Computed values

At the PBEsol level, ZrMoTi6S16 in Immm (remark: doubtful: it includes the strain energy of another functional's geometry) shows an E$_{mix}$ (ref. ZrTi$_3$S$_8$ and MoTi$_3$S$_8$, both Cmmm) of 3.328 meV/atom.